Calculated properties

Within PBEsol ΔSCF on r2SCAN+rVV10 geometries, a surface Ti atom (bonded to H and 8 Si, and to Si of the adsorbate; 0.1 Å above the adsorbate-free surface's top heavy atom) beside intact adsorbed SiH2Cl2 on pristine (001) facet of C54-type TiSi2 (coverage = 0.64/nm2) (remark: its lab check passed, but had no case like this; the thin slab distorts; the surface is metastable, as it has a lower form; at best metastable, as a reacted form is lower) is found to have a Ti 2p3/2 chemical shift referenced to the substrate's own Ti 2p3/2 line of 0.49 eV.
Within r2SCAN ΔSCF on r2SCAN+rVV10 geometries, a surface Ti atom (bonded to 5 N, and to F of the adsorbate; 0.2 Å above the adsorbate-free surface's top heavy atom; one of 3 alike) beside reacted ClF3 (split into Cl (on Ti) and 3 × F (on Ti)) on bare, unpassivated (100) TiN (coverage = 0.86/nm2) (remark: its lab check passed, but had no case like this; other products may be lower) is found to have a Ti 2p3/2 chemical shift referenced to the substrate's own Ti 2p3/2 line of 1.01 eV, an initial-state contribution to the substrate-referenced titanium 2p3/2 binding-energy shift of 0.89 eV and a final-state contribution to the Ti 2p3/2 core-level shift relative to the substrate peak of 0.12 eV.
A surface Ti atom (bonded to 5 O; 1.7 Å below the surface's top heavy atom; one of 9 alike) of surface-hydroxylated anatase TiO2(001) (4.7 OH_t/nm²) was studied in PBEsol ΔSCF on r2SCAN+rVV10 geometries (remark: the real surface's full reconstruction is left out; less sure for a transition metal in a compound), where its Ti 2p3/2 chemical shift referenced to the substrate's own Ti 2p3/2 line equals -0.24 eV.